- ZrTiTe4 (space group P2/m), +2.4% biaxial strain in the (100) plane: LDA (remark: doubtful: the average over energy may be far from the value at the Fermi level itself, and can even change the other way) electronic density of states near the Fermi level (within about 0.2 eV) 0.364 states/eV per atom
- Zn2SeO (space group P-4m2): HISS V/N 16.3 Å³/atom
- WAlO4 (space group C2/m): PBEsol (remark: doubtful) effective mass of electrons 3.38 m_e
- Mn5FePt2Ni8 (space group P-1), -2% biaxial strain in the (001) plane: HSEsol electronic density of states near the Fermi level (within about 0.4 eV) 0.327 states/eV per atom, spin polarisation in the vicinity of the Fermi level -34.19 %, largest atomic spin magnetic moment 3.869 Bohr magnetons
- Cs2KVCl6 (space group Fm-3m): PBEsol V/N 29.7 Å³/atom
- Pd4Ag5 (space group Immm): EAM (force field) bulk modulus 134 GPa
- NaCaIrH6 (space group P4/nmm), +0.8% biaxial strain in the (001) plane: r2SCAN effective mass of electrons 0.54 m_e
- Pb2Bi2S7 (space group Imma): r2SCAN (remark: doubtful) electronic density of states near the Fermi level (within about 0.4 eV) 0.235 states/eV per atom
- wurtzite germanium carbide: GW (G0W0 from PBE) computed energy band gap 3.14 eV
- LaFCl2 (space group R3m), +0.5% uniaxial strain along [1-100]: HSE06+D3 cell length a 4.173 angstrom, unit-cell edge length c 19.58 angstrom, density ρ 3.873 g/cc, mean nearest-neighbor separation 2.690 angstrom, d_min(Cl–first shell) 2.978 angstrom, maximum distance from Cl to its first-shell neighbors 2.997 angstrom
- CoMn2NbO6 (space group P1): CHGNet 0.3.0 (machine-learned potential) lowest zone-center optical phonon frequency (negative if imaginary) 90.39 cm⁻¹
- V3Ir2 (space group P4/mmm): PBEsol density ρ 13.40 g/cc, mean nearest-neighbor separation 2.587 angstrom, cell length a 2.795 angstrom, unit-cell edge length c 17.05 angstrom, Ir-site bond length averaged over the 8 nearest neighbours 2.644 angstrom
- gamma-tellurium dioxide, -2% uniaxial strain along [001]: r2SCAN threshold energy for strong absorption (10 per micrometer) 3.846 eV, reflectance at 589 nm 15.55 %, refractive index at a wavelength of 589 nm 2.302, extinction coefficient at 589 nm 0.000, refractive index at a wavelength of 193 nm 2.258, extinction coefficient at 193 nm 1.339 [measured: unstrained TeO2 (phase not stated): refractive index = 2.26 (at 633 nm, circularly polarised light)]
- Cu2ZnSnS4 (space group I-4): r2SCAN computed direct band gap 0.507 eV
- LaY4 (space group I4/m): HSE06 computed energy band gap 0.00 eV
- Zn3SeTe2 (space group C222), -1.5% biaxial strain in the (001) plane: PBE0 computed direct band gap 2.046 eV